Compound & Space group & Method & 400–700 nm absorption cross section per volume of a sphere in water in the small-particle limit [μm²/μm³] & 700–1350 nm absorption cross section per volume of a sphere in water in the small-particle limit [μm²/μm³] \\
\hline
TiFeAl5 & No. 123 & DFT (r2SCAN) & 14 & 5.1 \\